First-principles data

PtSi₂ (Fm3̄m, no. 225) was studied in rMS-RPBEl, where its formation energy equals -0.44 eV per atom.
GeIBr₂ (C2/m, no. 12) (at 6 GPa) was studied in HSE06+D3, where its atomic volume equals 28.6 A^3/atom.
Within SevenNet-0 (machine-learned potential), LuHfNbO6 (P-31c) is found to have a bulk modulus B of 148 GPa.
Within HSE06+BSE, CaF2 (Fm-3m) (-1% uniaxial strain along [110]) is found to have a ground-state direct-exciton binding energy of 1.311 eV, a spectral position of the lowest-energy bright exciton of 8.393 eV and a n(589 nm) with excitonic effects of 1.574. Measurements on unstrained CaF2 (Fm-3m) find an exciton binding energy of 1 eV (single crystal, from exciton peak to conduction band bottom, spectra accuracy about 0.6 eV, X-ray emission/quantum yield spectra). Measurements on unstrained CaF2 (fluorite, Fm-3m) find a refractive index of 1.43 (at 1000 nm).
Sr₃SSe₂ (P3̄m1, no. 164) (uniaxially strained by +1% along [11̄00], zero transverse strain) was studied in HISS, where its calculated band gap Eg equals 3.51 eV.
Cs₂MgPbSe₂S₂ (C2, no. 5) was studied in HSE06 hybrid DFT, where its theoretical density equals 4.535 g/cm3, its average nearest-neighbour interatomic distance equals 2.795 Å, its lattice parameter a equals 11.16 Å, its unit cell dimension b equals 8.632 Å, its c equals 7.052 Å and its cell angle beta (conventional cell) equals 129.1 deg.
Within r2SCAN meta-GGA, TaNb₃VN₅ (P3m1, no. 156) is found to have an electronic density of states near the Fermi level (within about 0.2 eV) of 0.083 states/eV per atom.
Within PET-OMAD-S+D3(BJ) (machine-learned potential), Bi₂Sb₂S₃Se₃ (R3m, no. 160) is found to have a formation energy of -0.36 eV per atom.
Within MS2, WMoRhCu (Pmmm) (on the lattice of WMoRhPt) is found to have an electronic density of states near the Fermi level (within about 0.2 eV) of 0.981 states/eV per atom and a mean Fermi speed of 3.469 10⁵ m/s.
Within SevenNet-0 (machine-learned potential), Sc₅SbAs₄ (Immm, no. 71) is found to have a frequency of the lowest Γ-point optical mode (negative values denote imaginary frequencies) of 34.95 cm⁻¹.
Ti4RhIn (P4/mmm) was studied in MACE-MPA-0 (machine-learned potential), where its shear modulus (VRH average) equals 48.53 GPa, its modulus of elasticity (Hill average) equals 129.0 GPa, its C11 equals 212.1 GPa, its C12 equals 90.82 GPa, its C13 equals 111.0 GPa and its C33 equals 124.4 GPa.
ZnSc₂Au (Fm3̄m, no. 225) was studied in r2SCAN meta-GGA, where its formation energy equals -0.65 eV per atom.
Within r2SCAN meta-GGA, potassium hexafluorotantalate (R3̄m, no. 166) is found to have an atomic volume of 15.5 A^3/atom.
Within HSE06 hybrid DFT, SiGe (P6₃mc, no. 186) is found to have a frequency of the lowest Γ-point optical mode (negative values denote imaginary frequencies) of 43.73 cm⁻¹.
Within HISS+SOC, La₂SeSCl₂ (Pmn2₁, no. 31) is found to have a harmonic mean of the directional hole effective masses of 0.692 m₀ and an E_mix (ref. LaSeCl and LaSCl, both Pnma) of 6.156 meV atom⁻¹.
Within WC, MgTi2C (R3m) is found to have a calculated band gap Eg of 0.00 eV.